Compound; Space group; System; Functional; Remark; Electron effective mass [m_0]
Pb2SSe; #160; -; PW91; -; 0.61
GeSi9; #82; -; DFT (PBEsol); doubtful; 0.26
WMoS2Se2; #187; -; PBE+D3(BJ); -; 0.63
YSc2N3 (yttrium scandium nitride); #164; -; DFT (r2SCAN); -; 0.22
WMoS4 (tungsten molybdenum sulfide); -; 2D form, isotropic in-plane strain of +0.75%; GFN1-xTB (tight binding); -; 0.47
MgZn2Se3 (magnesium zinc selenide); #156; -; WC; -; 0.11
Sc2InAlO6 (scandium indium aluminum oxide); #146; -; WC; -; 0.49
P4O3S3; #5; -; PBE+D3(BJ); -; 0.63
W4Se7Te; Cm; -2.4% biaxial strain in the (100) plane; PBE+D3(BJ); doubtful; 0.40
Na2CO3; C2/m; +1.5% biaxial strain in the (001) plane; PBEsol+D3(BJ); -; 0.62
cubic boron arsenide; -; sheared by +3.38% between the [110] and [001] axes; DFT (PBEsol); -; 0.30
Pb3SnTi2O9; P4/mmm; -; AM05; -; 0.71
Sc5InN6; C2/m; -; DFT (PBEsol); -; 0.25
ScGa2AlN4 (scandium gallium aluminum nitride); #156; +3.6% biaxial (0001) strain at constant perpendicular cell length; DFT (r2SCAN); -; 0.21
Ba2SnTiO6 (barium tin titanium oxide); #99; sheared by +4.5% between the [001] and [100] axes; DFT (r2SCAN); -; 0.52
MgZnSiO4; #24; sheared by +1.5% between the [010] and [100] axes; DFT (PBEsol); -; 0.37